First-principles data

At the HSE06 level, AuAg2PS4 in Fmm2 shows a computed least direct gap of 2.44 eV, a computed band gap with spin-orbit coupling of 2.11 eV and a computed least direct gap with spin-orbit coupling of 2.44 eV. At the HSE06 level, C4H16N10O6S in P-1 shows a computed least direct gap of 5.24 eV and a computed band gap with spin-orbit coupling of 5.19 eV. According to HSE06, Bi3PoCl7 in P3m1 has a computed least direct gap of 3.26 eV, a computed band gap with spin-orbit coupling of 1.49 eV and a computed least direct gap with spin-orbit coupling of 1.86 eV. According to HSE06, Cs2TlVI6 in C2/m has a computed least direct gap of 1.86 eV and a computed band gap with spin-orbit coupling of 1.73 eV. According to HSE06, IrIn2O6 in Pnnm has a computed least direct gap of 1.74 eV. According to r²SCAN+U, NiIn2GeO6 in R3 has a computed least direct gap of 2.30 eV. At the HSE06 level, BeCs2GeO4 in Fddd shows a computed least direct gap of 5.57 eV and a computed band gap with spin-orbit coupling of 5.57 eV. At the HSE06 level, Mo3CuNa4O12 in P-1 shows a computed least direct gap of 3.98 eV. At the HSE06 level, UK2I2Cl4 in C2/m shows a computed least direct gap of 2.89 eV. At the HSE06 level, ScMnO3 in P2_1/c shows a computed least direct gap of 2.50 eV. According to HSE06, Y2Pb2O7 in Fd-3m has a computed least direct gap of 2.32 eV, a computed band gap with spin-orbit coupling of 2.27 eV and a computed least direct gap with spin-orbit coupling of 2.27 eV. At the HSE06 level, ordered In1.5Ga0.5O3 in Cmc2_1 shows a computed least direct gap of 2.24 eV and a computed band gap with spin-orbit coupling of 2.25 eV. At the HSE06 level, BaCr4Sb2O12 in I4/m shows a computed least direct gap of 4.74 eV and a computed band gap with spin-orbit coupling of 4.67 eV. According to HSE06, Fe2CeBa3O8 in P-3m1 has a computed least direct gap of 3.49 eV. At the r²SCAN+rVV10 level, francium oxide (Fr2O) in R-3m shows a computed least direct gap of 1.63 eV, a computed band gap with spin-orbit coupling of 1.00 eV and a computed least direct gap with spin-orbit coupling of 1.60 eV. According to r²SCAN+rVV10, (NO)(BrOF4) in Pnma has a computed least direct gap of 2.98 eV. According to HSE06, NpCeNa2Br8 in P-1 has a computed least direct gap of 3.36 eV. At the HSE06 level, KTl2NdBr6 in R3 (remark: 4f levels left out) shows a computed least direct gap of 4.86 eV. At the r²SCAN+rVV10 level, TcAg2TlCl8 in P-1 shows a computed least direct gap of 0.30 eV and a computed band gap with spin-orbit coupling of 0.13 eV. At the HSE06 level, UCdPb2O8 in Cmmm shows a computed least direct gap of 2.84 eV, a computed band gap with spin-orbit coupling of 2.30 eV and a computed least direct gap with spin-orbit coupling of 2.65 eV. According to HSE06, MgScGaO4 in Imma has a computed least direct gap of 4.78 eV and a computed band gap with spin-orbit coupling of 4.78 eV. At the HSE06 level, LiMgHgF6 in C2/c shows a computed least direct gap of 1.58 eV and a computed band gap with spin-orbit coupling of 1.58 eV. At the r²SCAN+rVV10 level, Na4TiSe4 in C2/c shows a computed least direct gap of 2.04 eV. At the r²SCAN+rVV10 level, SrSnSe3 in Pnma shows a computed least direct gap of 0.70 eV and a computed band gap with spin-orbit coupling of 0.37 eV.